DFT results

rhombohedral LiTl$_{2}$TiCl$_{6}$ (No. 148), (10$\bar{1}$0)-oriented surface, thickness t = 6.0 Å / r2SCAN+rVV10 / total magnetic moment per atom 0.10 μB per atom
TaAl (P63/mmc) / r²SCAN / density of states N(E) averaged over approximately E$_{F}$ ± 0.2 eV 0.427 states/eV per atom / mean carrier speed at the Fermi energy 6.305 10⁵ m/s
monoclinic Ni$_{2}$CuTe$_{4}$S$_{2}$ (No. 8) / HSE06+D3(BJ) / cell volume per atom 18.7 Å^3/atom
orthorhombic Y$_{2}$Au (No. 62) / PBEsol / theoretical electronic band gap 0.00 eV
tetragonal Mn$_{3}$Ni$_{2}$ (No. 123), (101)-oriented surface, thickness t = 10.8 Å / HSE06 / WF 3.49 eV
CsAuSe2S (C2/c) / PET-OMat-S (machine-learned potential) / cell volume per atom 34.5 Å^3/atom
monoclinic In$_{5}$Ga$_{2}$Sn$_{4}$ (No. 12), Pb atom occupying a Sn lattice site (8-fold site), 1 out of 12 / PBEsol (remark: doubtful) / density of states N(E) averaged over approximately E$_{F}$ ± 0.4 eV 0.445 states/eV per atom
tetragonal Ba$_{2}$IrO$_{4}$ (No. 139), S atom occupying an O lattice site (next to 1 Ir), 1 out of 20 / TM / density of states N(E) averaged over approximately E$_{F}$ ± 0.4 eV 0.500 states/eV per atom